First-principles data

- tetragonal As₁₆Mg₄Sn₇Zn₄ in P-4, No. 81: r²SCAN+rVV10 ΔH_f -0.2 eV/atom
- tetragonal CoCuN₃₂Ni₁₄Th₁₆ in I4, No. 79, neutral nitrogen vacancy, μ_N at the N-rich limit: r2SCAN meta-GGA defect formation energy 0.5 eV
- monoclinic Ba₂P₂S₆ in P2₁/c, No. 14: r²SCAN+rVV10 magnetization M 0.0 μB per atom
- Sc4TiTaC5 in Cm, dilute O solute: r2SCAN meta-GGA heat of solution of oxygen on the carbon sublattice -6.58 eV, ΔH_sol(O on C site) at saturation 0.27 eV, volume change per O atom substituting for C -1.8 Å^3
- rhombohedral Sb₂Te₃ in R-3m, No. 166: rev-vdW-DF2 ρ 6.34 g/cc, decomposition energy (negative if stable) -31 meV/atom, DOS(E_F) 0.00 per eV per atom; vs experiment: density 6.5 g/cm³ (rhombohedral)
- Ti3Cu2ZnAl6 in P4/mmm: r²SCAN+rVV10 ρ 4.74 g/cc, decomposition energy (negative if stable) -6 meV/atom, cohesive energy per atom 4.35 eV/atom, DOS(E_F) 0.41 per eV per atom
- orthorhombic Rb₂Se₂Zn in Ibam, No. 72: HSE06 hybrid DFT computed E_gap 3.2 eV
- tetragonal Al₂Ge₃Mg₃P₈ in P-4, No. 81: r2SCAN meta-GGA ρ 2.85 g/cc, decomposition energy (negative if stable) 20 meV/atom, cohesive energy per atom 3.67 eV/atom
- rhombohedral Ge₂₈Sb₃ in R3m, No. 160, (13-41) face: r²SCAN+rVV10 γ_surf 1.1 J m-2
- cubic CCr₃V₃ in Fd-3m, No. 227: r2SCAN meta-GGA computed E_gap 0.0 eV
- trigonal B₈Ba₂₄IrO₂₄P₇ in P-3m1, No. 164: r2SCAN meta-GGA ΔH_f -2.5 eV/atom
- hexagonal AsHf₄N₄Te in P6₃/mmc, No. 194: r2SCAN meta-GGA mean atomic volume 16 A^3/atom
- monoclinic Cu₂HgIn₂S₅ in Cm, No. 8, (100) face: r2SCAN meta-GGA γ_surf 0.5 J m-2
- orthorhombic S₂Sc₂Te in Immm, No. 71: r2SCAN meta-GGA (remark: another defect is cheaper) minimum swap energy ΔE_swap over pairs of unlike atoms 3.07 eV
- rhombohedral Ni₃Th in R-3m, No. 166: r²SCAN+rVV10 ρ 11.57 g/cc, decomposition energy (negative if stable) 5 meV/atom, cohesive energy per atom 5.65 eV/atom, DOS(E_F) 0.53 per eV per atom
- triclinic Ag₃Cu₃P₂S₈ in P1, No. 1: HSE06 hybrid DFT mean atomic volume 20 A^3/atom